We ran PBE with harmonic transition-state theory and trapping on deuterium in iridium containing 10 ppm titanium at 500 °C and +1.2 GPa (remark: positive pressure is hydrostatic tension) and found that its common logarithm of the apparent diffusivity in square meters per second is -9.732.
We ran PBE with harmonic transition-state theory and trapping on hydrogen in rhodium with 10000 ppm added titanium under an applied +1.5 GPa at 150 °C (remark: positive pressure is hydrostatic tension) and found that its common logarithm of the apparent diffusivity in square meters per second is -11.99 and its log10 permeability (mol/m/s/Pa^0.5) is -14.63.
When H dissolved in W with a vacancy fraction of 5 ppm at T = 475 °C is calculated with PBE with harmonic transition-state theory and trapping, the common logarithm of the apparent diffusivity in square meters per second is -11.98.